Calculated properties

[HSE06 on r2SCAN geometries] amorphous In-Ga-Zn oxide (In:Ga:Zn = 2:1:2), O atom (bonded to 3 In and 1 Zn; 3.81 Å from the defect) at an O vacancy (charge 0; the missing O was bonded to 3 In and 1 Ga; nearest metals Ga at 1.6 Å, In at 1.9 Å, In at 2.4 Å, In at 2.4 Å and Ga at 3.5 Å) (remark: such values missed their lab check; a learned potential made the glass): NQCC C_Q for ¹⁷O = -1.84 MHz
[rev-vdW-DF2] 5-layer stack of WS2 in AbA CaC AbA BcB CaC stacking, stacking notation starts at the bottom, capitals mark anions (remark: not checked against measurements): interplanar spacing across the van der Waals gap between layers 1 and 2 from the bottom = 3.051 Å, interplanar spacing across the van der Waals gap between layers 2 and 3 from the bottom = 3.050 Å, interplanar spacing across the van der Waals gap between layers 3 and 4 from the bottom = 3.050 Å, interplanar spacing across the van der Waals gap between layers 4 and 5 from the bottom = 3.051 Å
[r2SCAN-D4//ωB97X-D3(BJ)] gas-phase ligand exchange Pt(CH3)3Cp + BH3 → PtH(CH3)2Cp + BH2CH3 (remark: not checked against measurements): 298 K activation enthalpy for the singlet channel measured from the separated-reactant asymptote = 41.0 kJ/mol
[DFT-PBEsol] a 6-atom Au cluster on bare GaAs(110), lowest form found, unreacted with the surface (remark: the same calculation in r2SCAN+rVV10 missed its lab check; may include a change of the surface itself; a larger cell may hold a lower, longer shape; the flat form isn't level): detachment energy of one atom to an isolated adatom = 1.23 eV
[HSE06 ΔSCF on r2SCAN+rVV10 geometries] hydroxyl-covered (0001) face of alpha-Al₂O₃ bearing 15.3 bridged OH groups per square nanometre, O atom (bonded to O of the surface; accepting 2 H bonds from O) of adsorbed atomic O, adsorbed at an areal density of 0.73/nm² (remark: not checked against measurements; less sure, as electrons probably drifted into a level that the hole pulls down): XPS chemical shift of O 1s vs. O bonded to 2 H in H₂O(g) = -4.61 eV
[optB88-vdW//r2SCAN+rVV10] amorphous SiO₂ with 4.1 OH/nm², reaction O-H* + Hf(NEtMe)4 → O-Hf(NEtMe)3* + HNEtMe (Hf(NEtMe)4 = tetrakis(ethylmethylamido)hafnium) at a full inhibitor layer of bis(dimethylamino)dimethylsilane (bound by SiMe2(NMe2)2 + H* → SiC4H12N* + C2H7N; 2.1 per nm²), less one molecule per cell,, cell footprint 1.45 nm² (remark: not checked against measurements; one patch of a glass that a learned potential made; the reference layer relaxed to a lower form; the slab has a lower form): energy of the transition state with respect to the separated reactants = -1.03 eV, activation energy from the adsorbed state = 0.27 eV, energy change of reaction from isolated reactants to adsorbed products = -2.29 eV, reaction energy between isolated reactants and isolated products = -1.67 eV
[RPBE//rev-vdW-DF2] Al(N(CH3)3) adsorbed on Co(0001) (remark: the same calculation in rev-vdW-DF2 missed its lab check): ΔE_form (ref. Al(s), CH₄(g), NH₃(g), H₂(g)) = 2.36 eV
[DFT-PBEsol] polar orthorhombic (Pca21) ZrO₂ with Sr on 3.12% of the cation sites and compensating vacancies on 1.56% of the O sites, (001) thin film, in-plane biaxial strain +3%, one Zr₃₁SrO₆₃ quasirandom supercell, homogeneous ferroelectric switching along the Pbcm path in which O²⁻ penetrates the cation planes (remark: not checked against measurements): switching barrier E_b = 143.2 meV per formula unit, energy of the switched state referenced to the as-built state, dopants staying on the same sites = 0.0 meV per formula unit, spontaneous polarization P_s (half the switched charge along c) = 71.1 μC/cm2
[PBE0-D3(BJ)//ωB97X-D3(BJ)] product adduct in the gas-phase ligand-exchange reaction of IrF₆ with AlCl₃ to give IrClF₅ and AlCl₂F, quartet spin state (remark: not checked against measurements; strong spin-orbit coupling is left out): ΔH(298 K) relative to separated reactants = -163.3 kJ/mol
[DFT-r2SCAN] SiC in P6₃mc, hexagonal, 4H, relaxed (pure) shear in the (101̄1)[1̄21̄0] system: length of the most stretched Si–C bond at 17.5% shear strain = 1.968 Å, length of the most stretched Si–C bond at 21% shear strain = 1.987 Å, length of the most stretched Si–C bond at 24.5% shear strain = 2.007 Å, length of the most stretched Si–C bond at 28% shear strain = 2.025 Å, length of the most stretched Si–C bond at 31.5% shear strain = 2.040 Å, length of the most stretched Si–C bond at 35% shear strain = 2.051 Å
[transition-state theory on PBEsol] one Ti adatom on pseudomorphic 2 ML Ti/Ta(110) (remark: not checked against measurements; the added element's arrangement is assumed): adatom hop rate per path along the second-easiest diffusion direction at 25 °C = 2.3e+09 s⁻¹, adatom hop rate per path along the second-easiest diffusion direction at 100 °C = 7.9e+09 s⁻¹, adatom hop rate per path along the second-easiest diffusion direction at 250 °C = 3.2e+10 s⁻¹
[r2SCAN+rVV10] unsupported 8-cation-layer (001) slab cleaved from ferroelectric o-ZrO₂ (Pca21), 2 H₂O added per 27 Å² cell on each of the two surfaces, polar c axis, (+) and (−) faces those of the as-cut slab (remark: not checked against measurements; the film left that phase as it relaxed, and what it became depends on the search; sensitive to the arrangement of H): E_vac at the face with positive polarisation charge referenced to E_vac at the face with negative polarisation charge = -0.67 eV
[r2SCAN+rVV10] a shorted capacitor of wurtzite Al0.67Sc0.33N (0001) between Al-ended RuAl(001) electrodes, 8 cation planes thick, ordered alloy with zigzag chains of the rarer cation, CsCl-type RuAl strained to fit the film, abrupt single-domain model, planes counted from the interface that the polarization points away from (remark: not checked against measurements; the electrode is strained by up to 5.5%): layer-projected DOS at the Fermi energy, cation layer 1 = 0.017 per eV per cation, layer-projected DOS at the Fermi energy, cation layer 2 = 0.0022 per eV per cation, layer-projected DOS at the Fermi energy, cation layer 3 = 0.00033 per eV per cation, layer-projected DOS at the Fermi energy, cation layer 4 = 0.00014 per eV per cation, layer-projected DOS at the Fermi energy, cation layer 5 = 0.00058 per eV per cation, layer-projected DOS at the Fermi energy, cation layer 6 = 0.0030 per eV per cation
[optB88-vdW//r2SCAN+rVV10] bare Cu(111), tetrakis(dimethylamido)hafnium adsorbed on a full inhibitor layer of acetylacetone (enol) (bound by Hacac → C5H7O2* + ½ H2; 2.7 per nm²), less one molecule per cell,, 1.48 nm² cell (remark: not checked against measurements; the inhibitors move aside, over an unknown barrier): molecular adsorption energy (negative if bound) = -1.21 eV
[rev-vdW-DF2] O atom adsorbed on Ru(0001) at a Si precoverage of 15.7 nm⁻², 1.02 nm² of surface per periodic cell (remark: the layer is metastable): d(O_ads–Si_surf), shortest = 1.69 Å
[optB88-vdW//r2SCAN+rVV10] bare (110) face of tungsten, reaction WCl5 → WCl4* + Cl* at a full inhibitor layer of aniline (bound by aniline → C6H6N* + ½ H2; 2.0 per nm²), less one molecule per cell,, cell footprint 1.48 nm² (remark: not checked against measurements): energy of the transition state with respect to the separated reactants = -5.77 eV, activation energy from the adsorbed state = 0.21 eV, energy change of reaction from isolated reactants to adsorbed products = -6.03 eV
[HSE06-D3//r2SCAN+rVV10] SiH2Cl2 adsorbed on a free monolayer of h-BN, coverage 0.74 per nm², intact (remark: not checked against measurements): E_slab+ads − E_slab − E_ads,free = -0.38 eV
[transition-state theory on optB88-vdW//r2SCAN+rVV10 (no better than guessing on published processes)] bare Ru(0001) vs. methylated a-SiO₂ as a SiOCH model (2.8 nm⁻² Si-CH₃, 1.4 nm⁻² OH), initial uptake of RuO4 after the inhibitor thiophene (100 Pa; a full layer wherever it stays), precursor pressure of 10 Pa (remark: r2SCAN+rVV10 missed its lab check on sticking probabilities; first steps on ideal surfaces, not a film's selectivity; one patch of a glass that a learned potential made; the slab may have a lower form; this approach missed its lab check on selectivity; uptake on Ru(0001) may be too high; uptake on SiOCH may be too low): lg of the substrate-to-substrate uptake rate ratio, Ru(0001) divided by SiOCH, T = 150 °C = 12.0, lg of the substrate-to-substrate uptake rate ratio, Ru(0001) divided by SiOCH, T = 250 °C = 10.5, lg of the substrate-to-substrate uptake rate ratio, Ru(0001) divided by SiOCH, T = 350 °C = 9.5
[HSE06 ΔSCF on r2SCAN geometries] amorphous indium gallium zinc oxide with an atomic ratio of In:Ga:Zn = 1:1:4, O atom (neighbours Ga at 1.83 Å (which has 4 O), Zn at 1.98 Å (4 O), In at 2.14 Å (5 O)), quenched, defect-free, sample ID 3 (remark: not checked against measurements; a learned potential made the glass): O 1s core-level binding energy shift relative to the O average in the defect-free film = -0.23 eV
[harmonic transition-state theory on RPBE//rev-vdW-DF2] loss of one H atom from adsorbed SiH₂F to the Rh(211) surface, leaving SiHF* and H*: base-10 logarithm of the per-site reverse rate constant in s⁻¹ at 300 °C and unit coverages = 8.4
[RPBE//r2SCAN+rVV10] otherwise clean GaN(10-10), with one Al atom in the nearest like top site that isn't bonded to the site, reaction CH3* + H* → CH4(g) (recombinative desorption) at two bonded surface atoms (Ga-CH3 and N-H), cell cross-section 1.32 nm² parallel to the surface (remark: not checked against measurements): net reaction energy to the desorbed, separated products = 1.11 eV, pre-desorption reaction energy (to adsorbed products) = 1.22 eV, energy required to desorb the gaseous product = -0.11 eV
[B2GP-PLYP-D3(BJ)//ωB97X-D3(BJ)] the gas-phase dissociative electron attachment e⁻ + SnOCl → SnCl⁻ + O (remark: not checked against measurements): 0 K thermochemical limit for the reaction = 1.99 eV
[B2GP-PLYP-D3(BJ)//ωB97X-D3(BJ)] gaseous OsBr3⁺, triplet, cation of: osmium tribromide: relative electronic energy of the quintet state (triplet = 0) = 0.51 eV
[DFT-HSE06] tetragonal perovskite BaTiO₃, boron replacing oxygen (BO), Wyckoff 1b site, 2-fold coordinated by Ti, mean neighbour distance 2.05 Å (remark: the perfect host is probably unstable at 0 K; this charge state isn't settled): shortest B–O bond length, q = +5 = 1.37 Å, off-center displacement of B (charge state +5) = 2.45 Å